Q: What does r2SCAN meta-GGA give for ordered Cd-for-W substitution (1 per 16 W sites) in W in Im-3m (charge-neutral W₁₅Cd cell with Pm-3m symmetry, uniaxial tensile loading along [100], all other stress components relaxed to zero)?
A: The spacing of the W-W neighbours stretched most by the load at 0% strain in tension is 3.229 Å, the spacing of the W-W neighbours stretched most by the load at 1% strain in tension is 3.265 Å, the spacing of the W-W neighbours stretched most by the load at 2.5% strain in tension is 3.321 Å, the spacing of the W-W neighbours stretched most by the load at 5% strain in tension is 3.412 Å, the spacing of the W-W neighbours stretched most by the load at 7.5% strain in tension is 3.510 Å and the spacing of the W-W neighbours stretched most by the load at 10% strain in tension is 3.608 Å.

Q: What does HSE06 hybrid DFT give for the Ge_Si–Naᵢ complex in alpha-quartz SiO₂ (charge 0, spin 1/2, about C1 symmetry, nucleus: Ge with 4 O at 1.82 to 1.91 Å, part of the defect and with the most spin) (remark: this charge is never the stable one)?
A: The e²qQ/h of ⁷³Ge is -45.4 MHz, the asymmetry of the EFG tensor is 0.05, the net unpaired spin inside the atomic Voronoi polyhedron is 0.511 electrons, the site-projected net spin of s character (PAW sphere) is 0.212 electrons, the p contribution to the site's PAW-sphere spin magnetisation is 0.115 electrons and the N_d↑ − N_d↓ in the atom's PAW sphere is 0.018 electrons.

Q: What does r²SCAN with semicore states give for an In atom (bonded to 4 O at 2.02 to 2.14 Å) in amorphous In-Ga-Zn-O (In:Ga:Zn = 1:1:2) (undefected host, quenched structure no. 7) (remark: such values missed their lab check, which had only other elements; a learned potential made the glass)?
A: The ¹¹⁵In NMR quadrupolar coupling parameter C_Q is 244 MHz.

Task: estimate the GGA-PBEsol result for layered hexagonal AlN alloyed with B and Gd (4.17% and 4.17% of the cation sublattice, respectively), flat layers imposed (0 GPa, Al₄₄B₂Gd₂N₄₈ quasirandom supercell, single configuration) (remark: the same calculation in HSE06 missed its lab check; 4f levels left out).
Answer: theoretical band gap (counting any defect levels) 2.66 eV

Q: What does RPBE//rev-vdW-DF2 give for H loss from adsorbed SiH₂I₂ to give SiHI₂* and H* on the Co/Si termination of CoSi(100) in the presence of preadsorbed Si (13.7 atoms nm⁻²) (1.17 nm² surface supercell) (remark: the reactant is unbound in this method, so this means little)?
A: The transition-state energy relative to the adsorbed reactant is 0.42 eV.

Q: What does HSE06 on r²SCAN geometries give for a Zn atom (bonded to 4 O; 3.75 Å from the defect) at interstitial H (charge -1; as H on metal; nearest metals Zn at 1.6 Å, Zn at 1.7 Å, Zn at 2.8 Å, Zn at 3.1 Å and Zn at 3.2 Å) in amorphous InZnO_x (In/Zn = 1/3) (remark: such values missed their lab check; a learned potential made the glass; usually not the lowest form at this charge; includes a lasting rearrangement of the glass)?
A: The zinc-67 quadrupolar coupling C_Q is 21.1 MHz.

Q: What does HISS give for the point defect Oᵢ in ordered Hf₀.₅Zr₀.₅O₂ in Pc (spin-polarized, total moment 0 μB at charge state +2 and 1 μB at charge state +1, not the lowest-energy structure but a metastable one at charge state +2) (remark: a lower electronic state was found; one charge is never the lowest (negative U); the host also self-traps holes; such values missed their lab check)?
A: The vertical excitation energy from the VBM to the defect level, initial charge state +2 is 5.74 eV.

Task: estimate the r2SCAN meta-GGA result for cubic NiAl in Pm-3m (strained along the (110) plane normal, no lateral cell relaxation) (remark: past the first instability in r2SCAN).
Answer: true axial stress σ_t under 12% tensile strain 25.4 GPa, true axial stress σ_t under 15% tensile strain 28.2 GPa, true axial stress σ_t under 18% tensile strain 29.9 GPa, true axial stress σ_t under 21% tensile strain 30.5 GPa, true axial stress σ_t under 24% tensile strain 30.4 GPa and true axial stress σ_t under 27% tensile strain 29.3 GPa

Q: What does HSE06 hybrid DFT give for S on C's site next to a vacancy of C in 4H-SiC in P63mc (4H polytype, charge +1, spin 1/2, on the hexagonal site of C and the quasi-cubic site of C, about Cs symmetry, nucleus: C with 4 Si at 1.85 to 1.89 Å, 1.89 Å from the atom with the most spin, mean of 2 alike)?
A: The A_iso(¹³C) is 6.37 MHz, the b(¹³C) (where A∥ = a + 2b) is 2.00 MHz, the net unpaired spin inside the atomic Voronoi polyhedron is 0.018 electrons, the site-projected net spin of s character (PAW sphere) is 0.001 electrons and the p contribution to the site's PAW-sphere spin magnetisation is 0.008 electrons.

Task: estimate the RPBE//rev-vdW-DF2 result for the reaction NiCp(NO)* → Ni(cyclo[CCHCHCHCH])(NO)* + H* on Ni-terminated δ-Ni2Si(100) (axes b < a < c) precovered with 5.7 CH3 per nm² (1.05 nm² cell) (remark: the layer rearranges into a higher form than its reference, and a lower one may exist).
Answer: transition-state energy relative to the gas-phase reactant 1.58 eV

Q: What does RPBE//rev-vdW-DF2 give for the reaction TiCpCl3(g) + 11/6 (CH3)2NNH2(g) → TiN(s) + CpH(g) + 11/6 CH3NCH2(g) + 1/6 N2(g) + 3 HCl(g) + 1/2 NH3(g) (remark: this method missed its lab check, putting depositions too far uphill)?
A: The ΔE_elec of reaction is 1.35 eV, the ΔG_rxn (200 °C, each gas at 1 bar) is -1.71 eV, the ΔG_rxn (300 °C, each gas at 1 bar) is -2.23 eV and the ΔG_rxn (400 °C, each gas at 1 bar) is -2.76 eV.

Task: estimate the ωB97M-V/SMD//B3LYP-D4 result for the Si(SiH₃)(OH)₂-SiH₃ + HO₂⁻ reaction in water (Si–Si bond oxidation, silicon cluster model) (with 6 extra water molecules treated explicitly, 1 mol L⁻¹ etchant, oxidation via a multistep mechanism) (remark: this method missed its lab check).
Answer: relative electronic energy of the pre-reactive complex (separated reactants set to zero) -79.3 kJ/mol, electronic energy of the first transition state (Si-O bond formation) relative to the separated reactants -54.2 kJ/mol, relative electronic energy of the adduct intermediate (separated reactants set to zero) -71.3 kJ/mol, TS2 electronic energy relative to the reactant asymptote, concerted Si-O formation, Si-Si and O-O cleavage with H transfer -48.0 kJ/mol and electronic energy of the product complex relative to the isolated reactants -625.4 kJ/mol

Q: What does r2SCAN meta-GGA give for (111) cleavage of cubic ZrN in Fm-3m (split across an interplanar gap of 1.32 Å, exposing nitrogen on one face and zirconium on the opposite face) (remark: not checked against measurements; r2SCAN probably overstates the clean faces' magnetism)?
A: The Griffith work of fracture after relaxation in a 1×1 in-plane cell (both fracture surfaces together) is 5.67 J/m2, the unrelaxed work of separation (both surfaces combined) is 9.43 J/m2, the peak tensile stress in unrelaxed cleavage is 54.7 GPa, the displacement jump at peak traction is 0.75 Å and the unrelaxed cleavage energy per broken bond is 1.79 eV.

Q: What does PBEsol ΔSCF on r²SCAN geometries give for a Zr atom (bonded to 4 O at 2.08 to 2.23 Å, 1 H at 2.17 Å and 1 Ti at 3.06 Å; bonded to the added H; 2.8 Å into the orthorhombic Hf0.5Zr0.5O2 from the electrode's outer plane that the polarization points towards) at interstitial H (1.8 Å into the orthorhombic Hf0.5Zr0.5O2 from the electrode's outer plane that the polarization points towards) in a stack of orthorhombic Hf0.5Zr0.5O2 between TiN(111) electrodes (remark: atoms' shifts narrowly missed their lab check; one small model of the interface; the stack's own moments are left out; a final state screened by an electron from the metal, up to 1 eV under the poorly screened one; the oxide's binding energies are probably too high)?
A: The Zr 3d chemical shift with respect to ZrF₄ vapour (solid's binding energy from the Fermi level, vapour's from the vacuum level) is -9.88 eV.

Task: estimate the r²SCAN+rVV10 result for a surface Si atom (bonded to 3 Si, and to Si of the adsorbate; 1.5 Å below the adsorbate-free surface's top heavy atom) beside reacted Si2H6 (split into H4Si (with no bond to the surface) and FH2Si (with F from the slab, on Si)) on Si(100)-(2×1) with two F atoms per dimer, one at each end (θ = 0.85 nm⁻²) (remark: other products may be lower).
Answer: length of the shortest silicon–silicon bond 2.36 Å, longest Si–Si bond length 2.41 Å and bond distance r(Si–Si) to the adsorbate 2.35 Å

Task: estimate the LC-ωPBE-D3(BJ)/SMD//B3LYP-D4 result for Si-N bond breaking by aqueous N(CH₃)₄⁺/OH⁻ etchant in the Si nitride model cluster Si(NH₂)F₂-NHSiH₃ (microsolvated by 3 additional H2O, c(preassociated etchant) = 1 mol/L, competing associative path, not the lowest path found) (remark: this method missed its lab check; ωB97M-V's Si-N barriers are far below those from measured etch rates).
Answer: Gibbs energy of activation at 25 °C taken as the largest increase from the reactants or any preceding minimum 54.4 kJ/mol

Q: What does r2SCAN meta-GGA give for the F_O–Sr_La complex in hexagonal La₂O₃ in P-3m1 (ground-state structure at each charge state q) (remark: not checked against measurements)?
A: The lowest eigenvalue of the elastic dipole tensor in charge state 0 (positive for lattice expansion) is 0.8 eV, the second-largest principal component of the elastic dipole tensor for charge state 0 (positive if the defect expands the lattice) is 3.6 eV and the largest principal value of the elastic dipole tensor in charge state 0 (positive for lattice expansion) is 4.2 eV.

Q: What does RPBE on r²SCAN geometries give for vacancy-mediated migration of Cd in cubic RhAl in Pm-3m (Rh-site substitutional–vacancy pair, vacancy also on the Rh site) (remark: the same calculation in r2SCAN missed its lab check; may not be converged with the cell's size; an upper bound)?
A: The E_a for diffusion at constant c_v is 2.91 eV.

Q: What does ωB97M-V/SMD//B3LYP-D4 give for the first transition state in the aqueous cleavage of the Nb-N bond of NbO(OH)2-NHNbO(OH)2 (a cluster model of the oxidised surface of a nitride of Nb) by H3PO4 (3 further explicit waters, etchant at 1 mol/L, a path on which the metal first binds the new group; at this point: Nb-O forms)?
A: The WBI of the Nb–N bond to the leaving group is 0.50 and the Wiberg bond order of the Nb–O bond being formed is 0.04.

Task: estimate the harmonic transition-state theory on RPBE//rev-vdW-DF2 result for the step from cyclo[CCH₂CH₂CHCCHCH₂CH]* and O* (initial state) to cyclo[CCHCH₂CHCCHCH₂CH]* and OH* (final state) on the Pt(111) facet.
Answer: log10 k_fwd (s⁻¹ per site, unit coverages) at 200 °C -0.5, log10 k_fwd (s⁻¹ per site, unit coverages) at 300 °C 2.0, log10 k_fwd (s⁻¹ per site, unit coverages) at 400 °C 3.7 and log10 of the reverse rate coefficient in s⁻¹ per surface site at 300 °C, for unit coverages of the reacting species 1.5

Q: What does optB88-vdW//rev-vdW-DF2 give for CH₃CH₂CH₂C* on Rh(100) (remark: the same calculation in rev-vdW-DF2 missed its lab check)?
A: The formation energy referenced to gas-phase CH₄ and H₂ is 1.87 eV.

Task: estimate the RPBE//rev-vdW-DF2 result for Co(Me-amd)2 adsorbed on Si-terminated CoSi2(111) precovered with 6.1 I per nm² (1.49 nm² cell, Me-amd: N,N'-dimethylacetamidinate) (remark: the same calculation in rev-vdW-DF2 missed its lab check on clean surfaces; an adsorbed state may be short-lived; the search may have missed a lower arrangement of the layer).
Answer: E_ad (negative = bound) 0.16 eV

Q: What does r²SCAN+rVV10 on rescaled r²SCAN geometries give for interstitial F in Au in Fm-3m (under 1 bar each of HF and H2, if no compound forms) (remark: not checked against measurements)?
A: The common logarithm of the equilibrium F-to-host atom ratio in solid solution at 100 °C is -39.3, the common logarithm of the equilibrium F-to-host atom ratio in solid solution at 400 °C is -23.6 and the common logarithm of the equilibrium F-to-host atom ratio in solid solution at 800 °C is -16.2.

Task: estimate the CCSD(T)//ωB97X-D3(BJ) result for gaseous AlMe3(PMe3) (name: trimethyl(trimethylphosphine)aluminium) (remark: not checked against measurements).
Answer: vertical IE 8.89 eV and adiabatic ionization energy (AIE) 7.78 eV

Q: What does rev-vdW-DF2 give for the band of the symmetric C-H stretch of CH2 bonded to C and Ir (one mode per cell) at the reacting site after the step Pt(MeCp)Me3 → C9H15Pt* + H* (Pt(MeCp)Me3 dissociates at a C-H bond of the ring's methyl) on iridium(111) carrying a quarter monolayer of oxygen in fcc hollows, (2×2) (1.0 nm² supercell) (remark: the product may have lower forms)?
A: The mean internuclear distance r of the bonds taking part in the stretch is 1.100 Å.

Task: estimate the rev-vdW-DF2 result for the reaction Ru(cymene)(chd)* → Ru(cymene)* + chd* on Ru(0001) precovered with 5.0 O per nm² (1.59 nm² cell, chd: 1,3-cyclohexadiene, cymene: p-cymene) (remark: this method missed its lab check on clean surfaces' barriers; the barrier may be too high, as the path starts above the reactants' lowest state; the path may rise further; any barrier to entering the layer is left out; only an estimate, as no saddle converged).
Answer: transition-state energy relative to the gas-phase reactant -0.06 eV

Q: What does optB88-vdW//rev-vdW-DF2 give for the reaction H2O* + Cl* → HCl* + OH* on Al-terminated D023-ZrAl3(110) (remark: not checked against measurements)?
A: The ΔE_r (each adsorbed species calculated separately) is 0.44 eV.

Q: What does rev-vdW-DF2 give for an ordered monolayer of the carboxylic acid C7HF5O2 (R-COOH → RCOO* + ½ H2, R = pentafluorophenyl) on pristine (111) facet of Al (remark: not checked against measurements; a thicker slab binds a little more weakly; a small difference, which magnifies errors)?
A: The incremental reaction energy per added molecule (2.90 → 3.63 nm⁻², negative if exothermic) is -2.9 eV and the incremental reaction energy per added molecule (3.63 → 4.15 nm⁻², negative if exothermic) is -2.5 eV.

Task: estimate the r²SCAN molecular dynamics result for the B PKA in cubic BN in F-43m (PKA coordinated by 4 N, 184-atom supercell, 0 K, recoil direction [-1 -0.72 0.65], 11° from the direction to a bonded neighbor, impact parameter 0.3 Å with the N atom 1.5 Å ahead).
Answer: max. KE of any other atom (E_PKA = 11.9 eV) 5.3 eV, max. KE of any other atom (E_PKA = 17.2 eV) 8.5 eV, max. KE of any other atom (E_PKA = 24.8 eV) 13.5 eV, max. KE of any other atom (E_PKA = 29.7 eV) 16.6 eV, max. KE of any other atom (E_PKA = 32.6 eV) 18.6 eV and max. KE of any other atom (E_PKA = 35.7 eV) 20.8 eV

Task: estimate the HSE06 on r²SCAN geometries result for an O atom (of a hydroxyl; neighbours Ga at 1.99 Å (which has 6 O), In at 2.13 Å (4 O); H at 0.987 Å; 0.99 Å from the defect) at interstitial H (charge -1; as a hydroxyl; nearest metals Ga at 2.7 Å, Ga at 2.7 Å, In at 2.8 Å, In at 2.8 Å and Ga at 3.2 Å) in amorphous InGaO_x (In/Ga = 3/1) (remark: such values missed their lab check; a learned potential made the glass; metals trap two of the electrons, and in HSE06 such forms are almost never as stable as charge +1; includes a lasting rearrangement of the glass).
Answer: ¹⁷O quadrupolar coupling constant C_Q 5.54 MHz and asymmetry η_Q of the quadrupole coupling tensor 0.53

Task: estimate the ωB97X-D3(BJ) result for the product complex of the gas-phase silylation WOF4 + SiHCl3 → WO(SiCl3)F3 + HF (singlet).
Answer: W–F distance (bond broken in the reaction) 2.43 Å, Mayer bond order of the W–F bond broken in the reaction 0.21, H–Si distance (bond broken in the reaction) 2.82 Å, Mayer bond order of the H–Si bond broken in the reaction 0.00, distance between the W and Si atoms that become bonded in the reaction 2.60 Å and Mayer bond order (MBO) of the W–Si bond created during the reaction 0.83

Q: What does r2SCAN meta-GGA give for interstitial O at the coincidence interface of Si-terminated CoSi2(111) with Si-terminated 3C-SiC(111) (one solute atom per 1.10 nm², matched at 9:13 surface cells, rotated by 13.9°, SiC strained by 1.5% and 1.5%) (remark: this method missed its lab check; an idealized interface, with no sites tried inside the SiC; includes a transfer of charge that parted faces wouldn't have)?
A: The Δ(2γ_int) per solute atom in the Rice-Wang model, solute on the SiC fracture surface (negative = embrittling) is -0.70 eV and the W_sep(segregated) − W_sep(clean) per unit area, solute on the SiC fracture surface is -0.10 J/m2.